Computed values

| Compound | Space group | Theory | States at Fermi level with spin-orbit coupling [per eV per atom] |
|---|---|---|---|
| tetragonal La2Au4Al3Ge | P-4m2 | r²SCAN | 0.48 |